{"formula": "HfCu4Sn", "sg": "F-43m", "xc": "DFT (r2SCAN)", "energy of formation [eV/atom]": -0.03}
{"formula": "Tl2Cu3RuF12", "sg": "C2/m", "xc": "r2SCAN+U", "energy of formation [eV/atom]": -1.96}
{"formula": "ordered BaMg₁.₅Zn₀.₅", "sg": "R3̄m", "xc": "DFT (r2SCAN)", "energy of formation [eV/atom]": -0.07}
{"formula": "Y₄NS₂", "sg": "R3̄m", "xc": "DFT (r2SCAN)", "energy of formation [eV/atom]": -1.84}
{"formula": "Fr₃Cu₂Cl₈", "sg": "C2/m", "xc": "r2SCAN+rVV10", "energy of formation [eV/atom]": -1.43}
{"formula": "SrCaZnN2", "sg": "I4mm", "xc": "DFT (r2SCAN)", "energy of formation [eV/atom]": -0.76}
{"formula": "Y₃PtAl₃", "sg": "C2/m", "xc": "DFT (r2SCAN)", "energy of formation [eV/atom]": -0.77}
{"formula": "RbNa2AgBr4", "sg": "Cmcm", "xc": "r2SCAN+rVV10", "energy of formation [eV/atom]": -1.48}